1. TiGeSi in Cmcm: r2SCAN meta-GGA E_form -0.45 eV/atom
2. ScNi₄P₂ (scandium nickel phosphide) in P4₂/mnm: r2SCAN meta-GGA shear modulus G 81 GPa, tensile modulus 213 GPa
3. In₃O₄ (indium oxide) in Fd3̄m: HSE06 hybrid DFT E_form -1.42 eV/atom
4. Sr2MnMoO6 in P21/c: r2SCAN+U E_form -2.65 eV/atom
5. skutterudite Ru₄BaSb₁₂: r2SCAN meta-GGA volume 24.3 Å³/atom
6. Sb₄S₃ in Pnma: r2SCAN+D4 E_form -0.15 eV/atom
7. Pr₄Re₆O₁₉ (praseodymium rhenium oxide) in I23: r2SCAN, with independent particles 365 nm k value of the film 0.25, 365 nm refractive index (RI) of the film 2.78
8. CdCu₂PbTe₂S₂ in C2: Meep, on r2SCAN+rVV10 wire grid polarizer contrast ratio at 365 nm 16.5 dB, transmittance of the wire-grid polariser at a wavelength of 365 nm 72 %